Calculated properties

formula & case & functional & remark & result \\
\hline
α-cristobalite SiO2(101) with 4.9 single silanols per nm² & reaction O-SiH2(NEt2)* + H → O-SiH2(NEtCHMe)* + H2 (hydrogen abstraction by a radical; following O-H* + SiH2(NEt2)2 → O-SiH2(NEt2)* + HNEt2; the grafted Si is bonded to one O of the surface), 1.63 nm² cell & HSE06-D3(BJ)//r2SCAN+rVV10 & not checked against measurements & barrier height ΔE‡ referenced to the adsorbed reactant state 0.06 eV; ΔETS (vs. separated reactants) 0.11 eV; reverse barrier from the adsorbed products 0.54 eV; effective barrier with desorption included (largest climb from any state to a later one along the reaction path) 0.11 eV \\
slab of Si(111) whose top-layer atoms are each capped with one H & etch step (*Si)SiH2Cl → *SiCl + SiH2(g) (SiH2 leaving), 1.15 nm² cell & r2SCAN+rVV10 & this method missed its lab check on barriers; a lower path may exist; the products lie above the transition state; the saddle covers only part of the step; the saddle may be that of another motion & Ea 2.40 eV; effective barrier (largest energy rise from an earlier to a later state along the pathway, including desorption) 2.96 eV \\